DFT results

orthorhombic Ca4SbAsN (Cmcm) / r2SCAN+rVV10 / E_f: -1.2 eV per atom
tetragonal YPd4AuAl2 (I4/mmm) / DFT-r2SCAN / cell volume per atom: 16 Å3/atom
rhombohedral Cs2AmTe3O12 (R-3m) / DFT-r2SCAN / cesium 5p occupation number per atom: 5.9 / occupied Cs 5p band center relative to the valence band maximum: -6.95 eV / americium 6d occupation number per atom: 1.4 / occupied Am 6d band center relative to the valence band maximum: -3.96 eV / americium 5f occupation number per atom: 5.9 / occupied Am 5f band center relative to the valence band maximum: -1.06 eV
rhombohedral Mo8Ga40C (R-3) / DFT-r2SCAN / partial DOS of Mo 4d states at E_F per eV and Mo atom: 0.67 / partial DOS of Ga 4s states at E_F per eV and Ga atom: 0.048 / partial DOS of Ga 4p states at E_F per eV and Ga atom: 0.25 / partial DOS of C 2p states at E_F per eV and C atom: 0.17